Simulation summary

- amorphous SiO2 with a surface OH density of 4.1 nm⁻², band of the symmetric C-H stretch of CH3 bonded to N (4 modes per cell) at the reacting site before the step O-H* + O-Hf(C5H5)(NMe2)2* → (O)2Hf(C5H5)(NMe2)* + HNMe2 (earlier: HfCp(NMe2)3 binds at O-H and loses NMe2 as HNMe2), computational cell 1.5 nm² in area: PBEsol (remark: such values missed their lab check in r2SCAN+rVV10; one small patch, and a learned potential made the glass) intensity-weighted harmonic frequency ΣI_iω_i/ΣI_i 2885 cm-1
- bare AlN(10-10), band of the Mo-N stretch of N bonded to two Al and Mo (one mode per cell) at the reacting site after the step MoO2Cl2 → MoO2Cl* + Cl*, computational cell 0.9 nm² in area: rev-vdW-DF2 (remark: the product may have lower forms) wave number (harmonic) 883 cm-1